Simulation summary

crystal	space group	system	theory	result
orthorhombic La<sub>2</sub>Rh<sub>2</sub>Pd	Immm	-	r²SCAN	length of lattice vector a 4.629 angstrom; lattice parameter b 5.703 angstrom; c-axis lattice parameter 8.179 angstrom; calculated density 9.075 g/cm3; average nearest-neighbor distance 2.772 angstrom; shortest interatomic contact 2.743 angstrom
zeta′-Au<sub>5</sub>Sn	-	beryllium-for-tin substitution (BeSn), 1 in 4	PBEsol	length of lattice vector a 4.985 angstrom; c-axis lattice parameter 14.35 angstrom; ΔV<sub>atom</sub>/V<sub>atom</sub> -1.774 %
tetragonal Sr<sub>4</sub>CaO<sub>5</sub>	I4/m	copper-for-calcium substitution (CuCa), 1 in 4	r²SCAN	length of lattice vector a 7.965 angstrom; c-axis lattice parameter 5.144 angstrom; ⟨d<sub>NN</sub>⟩ (dopant site, 6-fold coordination) 2.405 angstrom; ΔV<sub>atom</sub>/V<sub>atom</sub> -1.139 %
monoclinic PbCdSe<sub>2</sub>	C2/m	indium-for-lead substitution (InPb) (site 1 of 2), 1 in 12	r²SCAN	length of lattice vector a 7.238 angstrom; lattice parameter b 4.180 angstrom; c-axis lattice parameter 27.48 angstrom; ⟨d<sub>NN</sub>⟩ (dopant site, 6-fold coordination) 2.944 angstrom; ΔV<sub>atom</sub>/V<sub>atom</sub> -0.670 %
tetragonal Sc<sub>3</sub>CoAu<sub>2</sub>	P4/mmm	zinc-for-gold substitution (ZnAu), 25% Zn	PBEsol	length of lattice vector a 3.202 angstrom; c-axis lattice parameter 10.14 angstrom; ⟨d<sub>NN</sub>⟩ (dopant site, 14-fold coordination) 3.042 angstrom; ΔV<sub>atom</sub>/V<sub>atom</sub> -0.973 %
trigonal MnFeGe	P31m	silicon-for-germanium substitution (SiGe) (next to 6 Fe and 3 Mn), 1 in 9	r²SCAN	length of lattice vector a 6.526 angstrom; c-axis lattice parameter 3.174 angstrom; ⟨d<sub>NN</sub>⟩ (dopant site, 9-fold coordination) 2.372 angstrom; ΔV<sub>atom</sub>/V<sub>atom</sub> -0.745 %
trigonal NbW<sub>3</sub>S<sub>7</sub>Te	P3m1	nitrogen-for-sulfur substitution (NS) (site 4 of 7), 1 in 21	r2SCAN+D3(BJ)	length of lattice vector a 3.240 angstrom; c-axis lattice parameter 24.97 angstrom; ⟨d<sub>NN</sub>⟩ (dopant site, 3-fold coordination) 2.021 angstrom; ΔV<sub>atom</sub>/V<sub>atom</sub> -1.037 %
monoclinic PdAu	C2/m	-	r²SCAN	length of lattice vector a 9.409 angstrom; lattice parameter b 2.869 angstrom; c-axis lattice parameter 4.879 angstrom